formula & case & method & remark & Pt 4f7/2 BE (vs. E$_F$, one-point calibration to experiment) [eV] & binding energy offset of the platinum 4f7/2 photoemission peak from the substrate's own peak [eV] & Pt 4f7/2 core-level shift excluding final-state screening, relative to the same line of the substrate [eV] & Pt 4f7/2 core-level shift from the substrate line (final-state part only) [eV] \\
\hline
bare Pt(111) & surface Pt atom (bonded to 9 Pt, and to W of the adsorbate; level with the adsorbate-free surface's top heavy atom) beside the adsorbed product of the step W(CO)6 → W(CO)5* + CO*, coverage 0.94 per nm² & r2SCAN ΔSCF on r2SCAN+rVV10 geometries & its lab check passed, but had no case like this; the program warned about the relaxation's electronic state; the product may have lower forms & 71.32 & 0.26 & 0.06 & 0.20 \\